DFT results

[ωB97X-D3(BJ)] the transition state of the gas-phase abstraction InCl3 + SiH3 → InCl2 + SiH3Cl, doublet path: In-Cl distance (breaking bond) = 2.54 Å, In-Cl Mayer bond order (breaking bond) = 0.47, Si-Cl distance (forming bond) = 2.37 Å, Si-Cl Mayer bond order (forming bond) = 0.66
[PBE0-D3(BJ)] gaseous [InCl2(OtBu)]2: In-Cl distance (centre to ligand) = 2.317 Å, In-O distance (centre to ligand) = 2.102 Å, intrinsic atomic orbital charge on the central In = 1.08 e, Bader charge on the central In = 1.78 e, distance between the two central atoms = 3.291 Å
[ωB97X-D3(BJ)] gaseous InCl2⁺, singlet, cation of: indium dichloride: In-Cl distance (center to ligand) = 2.195 Å, Cl-In-Cl angle = 180 degrees
[ωB97X-D3(BJ)] gaseous InCl2(NH3), name: amminedichloroindium: In-Cl distance (center to ligand) = 2.376 Å, In-N distance = 2.352 Å, Cl-In-Cl angle = 114 degrees, Cl-In-N angle = 90 degrees
[PBE0-D3(BJ)] gaseous InCl3: In-Cl distance (centre to ligand) = 2.294 Å, intrinsic atomic orbital charge on the central In = 1.03 e, Bader charge on the central In = 1.63 e
[ωB97X-D3(BJ)] the transition state of the gas-phase ligand exchange InCl3 + SiH2Cl2 → InHCl2 + SiHCl3, singlet path: In-Cl distance (breaking bond) = 2.45 Å, In-Cl Mayer bond order (breaking bond) = 0.54, Si-H distance (breaking bond) = 1.63 Å, Si-H Mayer bond order (breaking bond) = 0.55, In-H distance (forming bond) = 1.86 Å, In-H Mayer bond order (forming bond) = 0.38
[ωB97X-D3(BJ)] gaseous InCl(NEtMe)⁻, singlet, anion of: chloro(ethylmethylamido)indium: In-Cl distance = 2.569 Å, In-N distance = 2.141 Å, Cl-In-N angle = 95 degrees
[ωB97X-D3(BJ)] gaseous InCl3(PMe3), name: trichloro(trimethylphosphine)indium: In-Cl distance (center to ligand) = 2.337 Å, In-P distance = 2.535 Å, Cl-In-Cl angle = 116 degrees, smallest Cl-In-P angle = 101 degrees, largest Cl-In-P angle = 102 degrees
[ωB97X-D3(BJ)] gaseous InClI, name: chloroiodoindium: In-Cl distance = 2.342 Å, In-I distance = 2.646 Å, Cl-In-I angle = 119 degrees
[ωB97X-D3(BJ)] gaseous InCl2(NH3)⁺, singlet, cation of: amminedichloroindium: In-Cl distance (center to ligand) = 2.237 Å, In-N distance = 2.236 Å, Cl-In-Cl angle = 148 degrees, Cl-In-N angle = 106 degrees
[ωB97X-D3(BJ)] gaseous InCl2I⁺, doublet, cation of: dichloroiodoindium: In-Cl distance (center to ligand) = 2.235 Å, In-I distance = 2.813 Å, Cl-In-Cl angle = 151 degrees, smallest Cl-In-I angle = 104 degrees, largest Cl-In-I angle = 105 degrees
[ωB97X-D3(BJ)] gaseous InClI⁺, singlet, cation of: chloroiodoindium: In-Cl distance = 2.207 Å, In-I distance = 2.494 Å, Cl-In-I angle = 180 degrees